Calculated properties

Calculations on SnCu5P (P4/mmm, No. 123) with r2SCAN meta-GGA yield a number of 3p electrons per phosphorus atom in filled states of 4.3 and a mean energy of the filled phosphorus 3p states measured from the Fermi level of -4.90 eV. Calculations on GdRbTe2O8 (C2/c, No. 15) with r2SCAN meta-GGA yield a number of 5s electrons per tellurium atom in filled states of 0.7, a band center ε_5s − E_VBM of occupied Te states of -9.41 eV, a number of 5p electrons per tellurium atom in filled states of 1.3, a band center ε_5p − E_VBM of occupied Te states of -5.19 eV, a number of 2p electrons per oxygen atom in filled states of 5.0 and a band center ε_2p − E_VBM of occupied O states of -2.11 eV. With r²SCAN+rVV10, we obtain for MgAg3Na3Br8 (R-3m, No. 166) a number of 4d electrons per silver atom in filled states of 9.9, a band center ε_4d − E_VBM of occupied Ag states of -1.86 eV, a number of 4p electrons per bromine atom in filled states of 5.7 and a band center ε_4p − E_VBM of occupied Br states of -2.26 eV. Calculations on SnRh5B2 (Immm, No. 71) with r2SCAN meta-GGA yield a number of 4d electrons per rhodium atom in filled states of 8.2, a mean energy of the filled rhodium 4d states measured from the Fermi level of -2.85 eV, a number of 5s electrons per tin atom in filled states of 1.3, a mean energy of the filled tin 5s states measured from the Fermi level of -8.24 eV, a number of 5p electrons per tin atom in filled states of 2.5 and a mean energy of the filled tin 5p states measured from the Fermi level of -3.99 eV.